First-principles data

Crystal  Symmetry  Theory  Remark  Result  lab value
Lu₂Mn₃Si  R3̄m, rhombohedral  r2SCAN  -  largest atomic moment 3.54 μB; magnetisation 0.00 T; size of the spin polarisation at Fermi level 0.00 %; lead of parallel spins over the best other order -116 meV per magnetic atom  -
Ba₃IrO₆  R3̄, rhombohedral  r2SCAN  -  largest atomic moment 1.17 μB; magnetisation 0.00 T; lead of parallel spins over the best other order -36.1 meV per magnetic atom  -
TiMn₂Rh  P4/nmm, tetragonal  r2SCAN  -  largest atomic moment 3.86 μB; magnetisation 0.16 T; size of the spin polarisation at Fermi level 12 %; lead of parallel spins over the best other order -104 meV per magnetic atom  -
YNbF₆  P3, trigonal  r2SCAN  -  largest atomic moment 0.59 μB; magnetisation 0.02 T; size of the spin polarisation at Fermi level 28 %; lead of parallel spins over the best other order -21 meV per magnetic atom  -
V₂MoO₅  Cc, monoclinic  r2SCAN+U  the magnetic order is undecided  largest atomic moment 1.46 μB; magnetisation 0.27 T; lead of parallel spins over the best other order -7 meV per magnetic atom  -
CoPtGa₂O₆  Pnnm, orthorhombic  r2SCAN+U  the magnetic order is undecided  largest atomic moment 2.63 μB; magnetisation 0.00 T; lead of parallel spins over the best other order 0.0 meV per magnetic atom  -
LuFeC₂  Amm2, orthorhombic  PBEsol  -  largest atomic moment 0.80 μB; magnetisation 0.24 T; size of the spin polarisation at Fermi level 25 %; lead of parallel spins over the best other order 16 meV per magnetic atom  -
CrZnP₂  P6₃/mmc, hexagonal  r2SCAN  -  largest atomic moment 2.17 μB; magnetisation 0.00 T; size of the spin polarisation at Fermi level 0.00 %; lead of parallel spins over the best other order -180.6 meV per magnetic atom  -
MnGa  P2₁, monoclinic  r2SCAN  -  largest atomic moment 3.52 μB; magnetisation 0.00 T; size of the spin polarisation at Fermi level 0.00 %; lead of parallel spins over the best other order -39.5 meV per magnetic atom  MnGa (L1_0, P4/mmm): saturation magnetisation = 0.78 T
Na₂NiAlO₄  Imma, orthorhombic  r2SCAN  -  largest atomic moment 0.89 μB; magnetisation 0.00 T; lead of parallel spins over the best other order -1 meV per magnetic atom  -
Sc6Ge  C2/m  r2SCAN  -  largest atomic moment 0.39 μB; magnetisation 0.00 T; size of the spin polarisation at Fermi level 0.00 %; lead of parallel spins over the best other order -21 meV per magnetic atom  -
Fe3Ag  Pm-3m  r2SCAN  -  largest atomic moment 3.00 μB; magnetisation 1.87 T; size of the spin polarisation at Fermi level 74 %; lead of parallel spins over the best other order 114 meV per magnetic atom  -
ZnWO₃  Fddd, orthorhombic  r2SCAN+U  -  largest atomic moment 0.63 μB; magnetisation 0.00 T  -
Cu₂RuWO₆  P1, triclinic  r2SCAN  the magnetic order is undecided  largest atomic moment 0.87 μB; magnetisation 0.01 T; size of the spin polarisation at Fermi level 16 %  -
Mn₃P₂  Cmcm, orthorhombic  r2SCAN+rVV10  -  largest atomic moment 3.58 μB; magnetisation 0.00 T; size of the spin polarisation at Fermi level 0.00 %  -
CuNiCoFeO₄  Cm, monoclinic  r2SCAN+U  -  largest atomic moment 3.87 μB; magnetisation 0.00 T; lead of parallel spins over the best other order -69 meV per magnetic atom  -